DFT results

| formula | space group | system | method | result | experiment |
|---|---|---|---|---|---|
| t-ZrO2 (100) | - | 7.2 Å thick | MACE-MPA-0 (machine-learned potential) | E_surf 0.8 J/m^2 | ZrO2 (tetragonal, P42/nmc): mean surface energy 0.9 J/m² (nanostructure, surface enthalpy, nanocrystalline samples, area from XRD crystallite size, oxide melt solution calorimetry) |
| SnSi3 (11-20) | No. 156 | 6.0 Å thick hydrogen-passivated film | r²SCAN | VBM depth below vacuum 5.3 eV | - |